Simulation summary

Q: What does r²SCAN give for Zr4Ni2S (#12)?
A: The calculated band gap is 0.00 eV.

Q: What does r²SCAN give for Sc3NiAl3Ge2 (#189)?
A: The field gradient Vzz (Ge) is -7.31 ×10²¹ V/m², the field gradient's asymmetry (Ge) is 0.00, the quadrupole coupling size (Ge) is 34.6 MHz and the highest NQR line (Ge) is 5.77 MHz.

Task: estimate the r²SCAN result for Ta6FeRu5 (#71).
Answer: resistivity times mean free path along worst axis 25.7 ×10⁻¹⁶ Ω m²

Q: What does r²SCAN give for Er2Pt (#62)?
A: The reflectance (450 nm) is 46 %, the reflectance (550 nm) is 52 %, the reflectance (633 nm) is 50 % and the reflectance (650 nm) is 50 %.

Q: What does r²SCAN give for SrIrInGa (#160)?
A: The states at the Fermi level per eV per atom of its element (Sr 4d) is 0.25, the states at the Fermi level per eV per atom of its element (Ir 5d) is 0.38, the states at the Fermi level per eV per atom of its element (In 5s) is 0.029, the states at the Fermi level per eV per atom of its element (In 5p) is 0.29, the states at the Fermi level per eV per atom of its element (Ga 4s) is 0.025 and the states at the Fermi level per eV per atom of its element (Ga 4p) is 0.31.

Q: What does r2SCAN shifted to the HSE06 gap give for LaAgAsF (#129)?
A: The calculated onset above band gap is 0.08 eV, the onset of direct absorption at 10 per μm is 2.12 eV, the direct absorption at 589 nm is 7.4 per μm and the efficiency of an ideal solar cell 0.5 μm thick by direct absorption is 9.4 %.

Q: What does r²SCAN give for Na2CuRhCl6 (R3)?
A: The volume is 20.8 Å³ per atom.

Q: What does r²SCAN give for Pt4CuSn (#12)?
A: The mean Bader charge (Pt) is -0.39 e, the mean Bader charge (Cu) is 0.39 e and the mean Bader charge (Sn) is 1.18 e.

Q: What does r²SCAN give for RuPt6Zn (#123)?
A: The permittivity at 633 nm (ε1) is -13 and the permittivity at 633 nm (ε2) is 37.

Q: What does r2SCAN+U give for Cs3Rb3ZnCoO5 (#8)?
A: The effective density of valence states at 300 K is 6.2e+20 per cm³, the distance to the next valence band of its spin is 0.36 eV and the distance to the valence top of the other spin is 0.21 eV.

Task: estimate the r²SCAN result for Pb4Ga4GeS12 (#114).
Answer: electron effective mass 1.40 electron masses

Q: What does r²SCAN give for PdTiS2 (#166)?
A: The bulk modulus is 91 GPa.

Task: estimate the r²SCAN result for Ba4CeRh3O12 (#12).
Answer: magnetisation 0.039 T and spin polarisation at Fermi level -65 %

Q: What does r²SCAN give for FeAu3 (P4/mmm)?
A: The states at Fermi level with spin-orbit coupling is 0.48 per eV per atom.

Q: What does r2SCAN+rVV10 give for FeAlH3 (#63)?
A: The electron effective mass is 0.81 electron masses.

Task: estimate the r²SCAN result for TiCrAg (#129).
Answer: states at the Fermi level per eV per atom of its element (Ti 3d) 0.40, states at the Fermi level per eV per atom of its element (Cr 3d) 0.12 and states at the Fermi level per eV per atom of its element (Ag 4d) 0.024

Q: What does r²SCAN give for La3Si (Cmcm)?
A: The resistivity times mean free path along worst axis is 77.9 ×10⁻¹⁶ Ω m².

Q: What does HSE give for K2MnCl5 (I4mm)?
A: The sizes of the largest moments within atomic spheres (Mn) is 3.68 μB.

Q: What does r²SCAN give for MgHf5Zn6 (Immm)?
A: The unscreened plasma energy of free electrons is 2.70 eV, the least unscreened plasma energy over polarisations is 2.01 eV, the lowest plasmon is 15.22 eV, the sunlight absorbed by an opaque piece is 44 %, the daylight through a 10 nm film is 20 % and the width of hyperbolic range is 0.00 eV.

Q: What does r²SCAN give for CaMgAg (#189)?
A: The states at the Fermi level is 0.52 per eV per atom.

Q: What does r2SCAN+U give for AlMoO4 (#65)?
A: The mean Bader basin volume (Al) is 3.3 Å³, the mean Bader basin volume (Mo) is 9.1 Å³ and the mean Bader basin volume (O) is 11.9 Å³.

Task: estimate the r2SCAN+rVV10 result for CHN5O2 (#4).
Answer: mean Bader basin volume (C) 5.7 Å³, mean Bader basin volume (H) 2.2 Å³, mean Bader basin volume (O) 15.4 Å³ and mean Bader basin volume (N) 11.4 Å³

Task: estimate the r²SCAN result for MoNiAs (#62).
Answer: plasma frequency 2.54 eV, rms Fermi velocity 2.59 ×10⁵ m/s, resistivity times mean free path 21.4 ×10⁻¹⁶ Ω m², lowest plasma frequency 2.45 eV, highest plasma frequency 2.63 eV and resistivity times mean free path along best axis 19.9 ×10⁻¹⁶ Ω m²

Task: estimate the r2SCAN + SOC result for Li2ZrWN4 (Pmn21).
Answer: valence spin splitting 10 meV and conduction spin splitting 45 meV

Task: estimate the r²SCAN result for Ba5Ga2Al3Ge (P-6m2).
Answer: shear modulus 22.0 GPa, Young's modulus 54.5 GPa, Poisson ratio 0.24, density 4.85 g/cm³, hydrostatic bulk modulus 34.7 GPa and universal anisotropy index 0.01

Q: What does r²SCAN give for YZn3As3 (#194)?
A: The electron mass (in the ab plane) is 0.38 m_e and the electron mass (along c) is 1.7 m_e.

Q: What does r2SCAN+rVV10 give for ScI2Cl (#12)?
A: The energy above hull is 21 meV/atom, the cohesive energy is 3.88 eV/atom, the density is 3.91 g/cm³ and the formation energy with spin-orbit coupling is -1.762 eV/atom.

Task: estimate the r2SCAN+rVV10 result for NaTl2In3Br6 (C2/m).
Answer: field gradient Vzz (Na) 0.65 ×10²¹ V/m², field gradient's asymmetry (Na) 0.27, quadrupole coupling size (Na) 1.62 MHz, highest NQR line (Na) 0.822 MHz, field gradient Vzz (Tl) -3.69 ×10²¹ V/m² and field gradient's asymmetry (Tl) 0.42

Task: estimate the r²SCAN result for Ba4Pt2Zn (Cm).
Answer: states at Fermi level with spin-orbit coupling 0.64 per eV per atom

Task: estimate the r2SCAN+rVV10 result for Sn2GeSe3 (#71).
Answer: sunlight absorbed by an opaque piece 38 %, daylight through a 10 nm film 8 %, width of hyperbolic range 0.00 eV and mean interband ε2 from 800 to 2500 nm 26

Task: estimate the r2SCAN+rVV10 result for Zn2RuCl8 (#2).
Answer: magnetic moment 0.00 μB per atom

Task: estimate the r2SCAN+rVV10 result for Cs2CeSc2Se6 (#12).
Answer: bulk modulus 34 GPa